First-principles data

CrKAs2O7 (C2), -4.5% equibiaxial strain in (001), other strain components zero by SevenNet-0 (machine-learned potential) → energy relative to the unstrained cell 25.45 meV/atom, mean in-plane stress, positive in tension -5.223 GPa
Ni2TiHfSi4 (Pm), uniaxial strain ∥ [100]: -1% by DFT (PBE) → energy relative to the unstrained cell 0.958 meV/atom, uniaxial stress, positive in tension -1.759 GPa
NiPdCoFe (Pmmm), uniaxial strain ∥ [010]: +1.5% by EAM (force field) → energy relative to the unstrained cell 0.635 meV/atom, uniaxial stress, positive in tension 1.143 GPa
NbNO (I4_1md), +3% equibiaxial strain in (001), other strain components zero by AM05 → energy relative to the unstrained cell 38.17 meV/atom, mean in-plane stress, positive in tension 14.39 GPa
zinc blende mercury(II) selenide (F-43m), (001) biaxial strain, ε = +4.5% by DFT (PBEsol) → energy relative to the unstrained cell 12.43 meV/atom, mean in-plane stress, positive in tension 1.542 GPa
ZnCd4Mg2S7 (R-3m), (0001) biaxial strain, ε = -1% by PET-OMAD-S (machine-learned potential) → energy relative to the unstrained cell 1.639 meV/atom, mean in-plane stress, positive in tension -1.426 GPa
NaCuO (I4/mmm), -3.6% biaxial strain in the (001) plane by RPBE → energy relative to the unstrained cell 15.29 meV/atom, mean in-plane stress, positive in tension -4.404 GPa
rock-salt LiCl (Fm-3m), -1.6% uniaxial strain along [001] by DFT (PBEsol) → energy relative to the unstrained cell 0.841 meV/atom, uniaxial stress, positive in tension -0.946 GPa